Simulation summary

Q: What does RPBE on rescaled PBEsol geometries give for an unsupported (111) film with a thickness of 1.13 nm, made of Pt (Fm-3m) (thickness: 5 atomic layers, adsorbate: H (ordered, top side only), coverage: 7.5 atoms/nm²) (remark: not checked against measurements)?
A: The adsorption energy per H atom (against ½ H2, negative if bound, without zero-point energy) is -0.30 eV.